Calculated properties

r2SCAN run on Mn2CrGa (P4/mmm) finished: 3d-projected electron count per Mn site in the occupied bands = 5.6, DOS-weighted average of E − EF over occupied Mn 3d states = -3.25 eV, 3d-projected electron count per Cr site in the occupied bands = 4.9, DOS-weighted average of E − EF over occupied Cr 3d states = -2.61 eV, 4s-projected electron count per Ga site in the occupied bands = 1.3, DOS-weighted average of E − EF over occupied Ga 4s states = -7.21 eV